Computed values

K5AuO2Te (space group P4/mmm) by DFT-PBEsol → elastic constant C13 14.78 GPa, elastic constant C33 59.36 GPa, elastic constant C44 7.88 GPa, Hill-averaged Poisson ratio 0.293, aggregate compressional wave velocity VP 3.395 km/s, polycrystalline transverse sound velocity 1.835 km/s
orthorhombic TiNbSiGe (space group Pmm2) by DFT-PBEsol → bulk elastic modulus 140 GPa
SrCaTe2 (space group R-3m) by DFT-r2SCAN → elastic constant C33 62.12 GPa, elastic constant C44 30.39 GPa, Hill-averaged Poisson ratio 0.234, aggregate compressional wave velocity VP 3.921 km/s, polycrystalline transverse sound velocity 2.309 km/s, Debye temperature from elastic constants 232.6 K
BiSbTe3 (space group P2/m) by DFT (LDA) → bulk elastic modulus 40 GPa